Computed values

An In atom (bonded to 3 C, and to O of the surface) of intact adsorbed InMe3 on amorphous Si₂N₂O terminated with 1.7 NH₂, 3.4 OH and 3.4 NH per nm² (surface coverage 0.85 nm⁻²) was studied in HSE06 ΔSCF on r2SCAN+rVV10 geometries (remark: its lab check passed, but had no case like this; one small patch, and a learned potential made the glass; the surface is metastable, as it has a lower form; its calibration, in a metal, may not carry over), where its In 3d5/2 BE (vs. E_vac of the adsorbate-free surface, one-point calibration to experiment) equals 448.85 eV.